Simulation summary

Compound & Symmetry & Method & Remark & Result \\
\hline
silicon tetrahydride & C2/c, no. 15 & HSE06+D3 & - & ⟨d_NN⟩ 1.482 Å; lattice parameter β (conventional cell) 118.6 degrees; shortest bond length from H to its first coordination sphere 1.481 Å; maximum distance from H to its first-shell neighbors 1.482 Å \\
PdInF6 & P-1, no. 2 & AM05 & doubtful: it includes the strain energy of another functional's geometry & E_form -1.78 eV per atom \\